Calculated properties

At the r2SCAN meta-GGA level, the lanthanum iron silicide LaFe2Si (R-3m, no. 166) shows a density of states within about 0.2 eV of the Fermi level of 0.732 states/eV per atom, a mean Fermi velocity of 3.599 10⁵ m/s, a spin polarisation near the Fermi level of -12.89 % and a largest spin moment on one atom of 2.181 μB.

According to HISS, the (010) surface of SrLaO4 (Cm) (10.1 Å film) has a density of states within about 0.2 eV of the Fermi level of 0.451 states/eV per atom.

At the HSEsol level, intermetallic PtCu3Zn (C2/m, no. 12) shows a density of states within about 0.2 eV of the Fermi level of 0.224 states/eV per atom.

At the HSE06 hybrid DFT level, a thin (001)-oriented layer of intermetallic VCuAl (~8 Å thick) shows a density of states within about 0.2 eV of the Fermi level of 0.379 states/eV per atom.